Computed values

La2PtSi2Ge (space group Pmm2) by AM05 (remark: doubtful: it includes the strain energy of another functional's geometry) => energy relative to the composition-weighted average of La2PtGe3 and La2PtSi3 in their Pmm2 forms -11.35 meV per atom